Calculated properties

* Si-N bond breaking by H2O (NH3-assisted, aqueous, Si3N4 cluster model Si(NHSiH3)(OH)2-NHSiH3), 3 further explicit waters, etchant at 1 mol/L, associative path: r2SCAN-D4/SMD//B3LYP-D4 (remark: this method missed its lab check) Gibbs energy of the reactant complex relative to the separated reactants (25 °C) 7.6 kJ/mol, Gibbs energy of the first transition state relative to the separated reactants (Si-O forms and H transfer, 25 °C) 42.7 kJ/mol, Gibbs energy of the first intermediate relative to the separated reactants (adduct, 25 °C) 45.2 kJ/mol, Gibbs energy of the second transition state relative to the separated reactants (H transfer, 25 °C) 50.2 kJ/mol, Gibbs energy of the second intermediate relative to the separated reactants (adduct, 25 °C) 27.8 kJ/mol, Gibbs energy of the product complex relative to the separated reactants (25 °C) -23.8 kJ/mol